DFT results

Compound & Symmetry & Theory & Result \\
\hline
ZnAlBS4 & #82 & r²SCAN shifted to the HSE06 gap & onset of direct absorption at 1 per μm 4.49 eV; theoretical onset above band gap 0.41 eV; onset of direct absorption at 10 per μm 4.84 eV; direct absorption at 589 nm 0.00 per μm; efficiency of an ideal solar cell 0.5 μm thick by direct absorption 0.0 % \\
Ce2AcPt4 & #71 & r2SCAN meta-GGA & sizes of spin moments (with spin-orbit coupling, Ce) 0.70 μB \\
BaRh2In2 & #129 & r2SCAN meta-GGA & volume 24 Å³/atom \\
Na2BaCrO4 & #121 & r²SCAN+U & distance to the next valence band of its spin 0.00 eV \\
BaIrAl2 & Cmcm & r2SCAN meta-GGA & mean Bader basin volume (Ba) 29.0 Å³; mean Bader basin volume (Ir) 40.5 Å³; mean Bader basin volume (Al) 13.3 Å³ \\
CaAu2Al5 & #71 & r2SCAN meta-GGA & unscreened plasma energy of free electrons 5.18 eV; least unscreened plasma energy over polarisations 4.64 eV; lowest plasmon 14.84 eV; sunlight absorbed by an opaque piece 39 %; daylight through a 10 nm film 13 %; width of hyperbolic range 0.00 eV \\
YCuIn & P63/mmc & r2SCAN meta-GGA & mean Bader charge (Y) 1.64 e; mean Bader charge (Cu) -0.83 e; mean Bader charge (In) -0.81 e \\
Au2SnTe3 & #164 & r²SCAN+rVV10 & theoretical band gap with spin-orbit coupling 0.00 eV \\